DFT results

[mBEEF] Bi2AsS2 (C2/m): theoretical widest gap near the Fermi level = 0.528 eV, theoretical gap between filled and empty levels = 0.528 eV
[N12] ordered Cs₀.₅Rb₀.₅NaS (P4mm, #99): theoretical widest gap near the Fermi level = 2.412 eV, theoretical gap between filled and empty levels = 2.412 eV
[HSE06 hybrid DFT] GaAl7As8 (Amm2), Cd substituting for Al (site 4 of 4), 1 in 21: theoretical widest gap near the Fermi level = 1.943 eV, theoretical gap between filled and empty levels = 0.000 eV
[HSE06 hybrid DFT] barium lanthanum ruthenium oxide (BaLa₂RuO₆) (R3̄, #148), neutral barium-on-lanthanum antisite defect, calculated in a cell of 40 atoms (remark: doubtful): theoretical widest gap near the Fermi level = 1.441 eV